Simulation summary

- K3AgO (Pm-3m, no. 221): r²SCAN density 2.70 g/cm^3, energy relative to competing phases 60 meV/atom, cohesive energy 2.29 eV/atom
- KCoPt2O6 (P-31m, no. 162): r2SCAN+U density 6.44 g/cm^3, energy relative to competing phases -36 meV/atom